DFT results

Crystal; Symmetry; Theory; Result
rhombohedral Ga4HgP4Se; #160; r2SCAN; "elastic constant C11 144 GPa; elastic constant C12 43.9 GPa; elastic constant C13 40.7 GPa; elastic constant C33 176 GPa; elastic constant C44 35.3 GPa; elastic constant C14 -12.0 GPa"
tetragonal HgMnS4C4N4; #82; r2SCAN; elastic constant C16 -0.4 GPa
triclinic Mo2Sr5N7; #2; r2SCAN; "elastic constant C44 35.6 GPa; elastic constant C55 25.9 GPa; elastic constant C66 40.1 GPa; elastic constant C14 5.3 GPa; elastic constant C15 11.9 GPa; elastic constant C16 -8.7 GPa"
tetragonal HfBaSe2S; #123; r²SCAN+rVV10; "elastic constant C11 144 GPa; elastic constant C12 31.9 GPa; elastic constant C13 38.0 GPa; elastic constant C33 165 GPa; elastic constant C44 35.8 GPa; elastic constant C66 29.1 GPa"
monoclinic La6As2PS3; #12; r²SCAN+rVV10; "elastic constant C44 79.7 GPa; elastic constant C55 37.3 GPa; elastic constant C66 33.7 GPa; elastic constant C15 21.9 GPa; elastic constant C25 -10.7 GPa; elastic constant C35 -7.6 GPa"
monoclinic BiRb; #14; r²SCAN+rVV10; "elastic constant C11 19.4 GPa; elastic constant C12 8.2 GPa; elastic constant C13 5.4 GPa; elastic constant C22 26.5 GPa; elastic constant C23 9.5 GPa; elastic constant C33 20.9 GPa"
hexagonal Sn2Sr6Ge; #189; r2SCAN; "elastic constant C11 52.4 GPa; elastic constant C12 21.6 GPa; elastic constant C13 15.9 GPa; elastic constant C33 55.2 GPa; elastic constant C44 23.3 GPa"
ScNi2Zn4; I4/mmm; r2SCAN; "elastic constant C11 194 GPa; elastic constant C12 132 GPa; elastic constant C13 57.9 GPa; elastic constant C33 274 GPa; elastic constant C44 47.3 GPa; elastic constant C66 66.8 GPa"
tetragonal PtY5S4; #139; r2SCAN; "elastic constant C11 156 GPa; elastic constant C12 95.9 GPa; elastic constant C13 41.9 GPa; elastic constant C33 142 GPa; elastic constant C44 34.5 GPa; elastic constant C66 90.5 GPa"
rhombohedral FeMn3O8; #166; r²SCAN+U+rVV10; "elastic constant C11 360 GPa; elastic constant C12 83.1 GPa; elastic constant C13 22.3 GPa; elastic constant C33 49.0 GPa; elastic constant C44 13.1 GPa; elastic constant C14 4.8 GPa"
cubic Bi4Au3Nd3; #220; r²SCAN+rVV10; "elastic constant C11 127 GPa; elastic constant C12 54.1 GPa; elastic constant C44 42.4 GPa"
Hf5O2N5; C2/m; r2SCAN; elastic constant C46 3.4 GPa
triclinic C6H17NO2P2; #2; r²SCAN+rVV10; "elastic constant C44 7.0 GPa; elastic constant C55 9.3 GPa; elastic constant C66 8.9 GPa; elastic constant C14 0.1 GPa; elastic constant C15 0.8 GPa; elastic constant C16 -1.7 GPa"
triclinic ZnAgCa2F8; #2; r2SCAN; "elastic constant C45 -5.4 GPa; elastic constant C46 2.1 GPa; elastic constant C56 -3.1 GPa"
VO(SO4)·6H2O; P-1; r²SCAN+U+rVV10; "elastic constant C24 -2.3 GPa; elastic constant C25 -2.1 GPa; elastic constant C26 13.6 GPa; elastic constant C34 -2.9 GPa; elastic constant C35 -3.0 GPa; elastic constant C36 3.5 GPa"
monoclinic W2CrYO8; #13; r²SCAN+U; "elastic constant C44 85.3 GPa; elastic constant C55 92.8 GPa; elastic constant C66 67.5 GPa; elastic constant C15 -16.8 GPa; elastic constant C25 25.0 GPa; elastic constant C35 -18.7 GPa"